rock-salt ZrN (Fm-3m), (111) surface, ending in half a plane of Zr over N by r²SCAN -> tensile surface stress averaged over directions 0.5 N/m
niobium subcarbide (Nb2C) (P-3m1) by r²SCAN -> theoretical band gap 0.00 eV [expt.: NbC0.5 (alloy, orthorhombic): band gap = 0 eV (a metal, no gap)]
Bi3SbO7 (P-1), Cr on Sb's site, site 1a at 0 0 0, in the growth that favours it most by r²SCAN with HSE06 band edges -> formation energy with Fermi level at valence band top (charge +1) 0.41 eV, formation energy with Fermi level at valence band top (charge 0) 1.22 eV, formation energy with Fermi level at valence band top (charge -1) 2.61 eV, formation energy with Fermi level at valence band top (charge -2) 4.32 eV
SrAs2O6 (P63/mcm), (10-11) surface, ending in O over O and As, from the bulk band edges by r²SCAN -> electron affinity 3.79 eV
AgCu5BaP2 (0 0 1) surface (P4/mmm), terminated by a half layer of Ba over P by r²SCAN -> surface energy 0.64 J/m2
baddeleyite (zirconium dioxide), Mg–vacancy defect pair (Mg_Zr–V_O) by HSE06 -> binding energy (positive if they attract) (Fermi level at mid-gap) 1.54 eV, binding energy (positive if they attract) (Fermi level at the conduction band's bottom) -0.21 eV, binding energy (positive if they attract) (between neutral defects) 6.51 eV
In2Cu2Se3S (2 0 -1) surface (C2), terminated by Cu over S and, on the other side, terminated by Se over In by r²SCAN -> mean surface energy 0.45 J/m², mean tensile surface stress averaged over directions -0.1 N/m
β′-Mg9Si5 (0001) surface, terminated by Mg3Si over Si by r²SCAN -> tensile surface stress averaged over directions -0.7 N/m
La2GeBrCl (P3m1) by r²SCAN+rVV10 -> theoretical band gap 0.59 eV
Ag2Mo2O7 (P-1), interstitial H by DD-RSH-CAM (remark: further charges may be stable) -> transition level above valence band (+1/0) 2.79 eV, transition level below conduction band (+1/0) 1.28 eV
TlVO(SO4)2 (P212121), Si on V's site by r²SCAN with HSE06 band edges -> unpaired electrons (charge +3) 0.00, unpaired electrons (charge +1) 0.00, unpaired electrons (charge 0) 1, unpaired electrons (charge -1) 0.00
diiron silicide (Fe2Si) (P-3m1), (10-10) slab, terminated by FeSi over 2 Fe by r²SCAN -> surface energy 2.18 J/m2